(0001) MgNi2Cu3 surface (R-3m, no. 166), 6.3 Å slab by BEEF-vdW (remark: doubtful) => density of states N(E) averaged over approximately E_F ± 0.2 eV 0.585 states/eV per atom
TiNb2Cu (P4mm) by PBEsol => density of states N(E) averaged over approximately E_F ± 0.2 eV 0.939 states/eV per atom, mean Fermi speed 3.392 10⁵ m/s, arithmetic mean of the Voigt and Reuss shear moduli 50.87 GPa, modulus of elasticity (Hill average) 137.6 GPa, C11 220.9 GPa, C12 146.9 GPa
Pt2Cu (P63/mmc, no. 194) by SCAN+rVV10 => density of states N(E) averaged over approximately E_F ± 0.2 eV 0.847 states/eV per atom
ZrTiC (C2/m) by SOGGA => density of states N(E) averaged over approximately E_F ± 0.2 eV 0.598 states/eV per atom
(11-20) Be6NiZn surface (R-3m, no. 166), 3.7 Å slab by SG4 => density of states N(E) averaged over approximately E_F ± 0.2 eV 0.356 states/eV per atom
MgMnRhPt, film with its surfaces parallel to the (110) planes, ca. 9 Å thick, outermost magnesium exchanged for zinc by HSE06 => density of states N(E) averaged over approximately E_F ± 0.2 eV 0.225 states/eV per atom, spin polarisation near the Fermi level -28.05 %, max. atomic spin moment m_s 4.433 μB
(001) Cr4SnS8 surface (F-43m, no. 216), 10.0 Å slab by PBEsol => density of states N(E) averaged over approximately E_F ± 0.2 eV 0.307 states/eV per atom, spin polarisation near the Fermi level 63.66 %, max. atomic spin moment m_s 2.650 μB
Pr2O2Te (praseodymium oxytelluride) (I4/mmm, no. 139), (101) facet, 3.8 Å slab by PBEsol => density of states N(E) averaged over approximately E_F ± 0.2 eV 2.508 states/eV per atom, spin polarisation near the Fermi level 100 %, max. atomic spin moment m_s 1.840 μB
CaZrIr2 (P4/mmm, no. 123) by v2-sregTM => density of states N(E) averaged over approximately E_F ± 0.2 eV 0.327 states/eV per atom, mean Fermi speed 7.248 10⁵ m/s
SrPd2Al (R-3m, no. 166) by optB88-vdW => density of states N(E) averaged over approximately E_F ± 0.2 eV 0.462 states/eV per atom, mean Fermi speed 6.261 10⁵ m/s
(001) Pd2Ge3 surface (Pnma, no. 62), 6.3 Å slab by HSE06 => density of states N(E) averaged over approximately E_F ± 0.2 eV 0.367 states/eV per atom
(110) ScBiSe surface (P4/nmm, no. 129), 10.8 Å slab by PBEsol => density of states N(E) averaged over approximately E_F ± 0.2 eV 0.446 states/eV per atom